Simulation summary

DFT-r2SCAN run on 4H-silicon carbide, As–Al defect pair (As_Si–Al_Si), 4H polytype, charge state 0, first Si site: 4 C neighbours at 1.89–1.90 Å, second Si site: 4 C neighbours at 1.88–1.89 Å (remark: such values missed their lab check) finished: initial-state Si 2p BE shift vs. pristine bulk (one atom, 3.9 Å from defect center) = -0.17 eV, initial-state contribution to the Si 2p XPS binding-energy shift from the pristine crystal, averaged over 2 atoms 4.1 Å from the defect centre = -0.19 eV, initial-state contribution to the Si 2p XPS binding-energy shift from the pristine crystal, averaged over 2 atoms 4.4 Å from the defect centre = -0.21 eV, initial-state C 1s BE shift vs. pristine bulk (one atom, 4.5 Å from defect center) = 0.20 eV